1. HfZrO4 (P21/c): DFT-PBEsol relative energy vs. the Pban polymorph 29.83 meV atom⁻¹